| compound | system | theory | remark | ⁷¹Ga C_Q [MHz] | electric-field-gradient (EFG) asymmetry η |
|---|---|---|---|---|---|
| amorphous In-Ga mixed oxide with a molar In-to-Ga ratio of 1:5 | Ga atom (with a share of the trapped electrons; neighbours O at 1.96, 2.01, 2.02 and 2.11 Å; nearest metal Ga at 2.45 Å; 3.15 Å from the defect) at interstitial H (charge -1; as a hydroxyl; nearest metals Ga at 2.3 Å, Ga at 2.8 Å, Ga at 2.8 Å, Ga at 2.8 Å and Ga at 3.2 Å) | LAK on r2SCAN geometries | such values missed their lab check; a learned potential made the glass; the structure isn't a minimum in HSE06; metals trap two of the electrons, and in HSE06 such forms are almost never as stable as charge +1 | -31.8 | 0.61 |